CdAuCuGeS3Te (P1)
functional: r²SCAN
mean Au–neighbor distance (4 nearest neighbors): 2.684 Å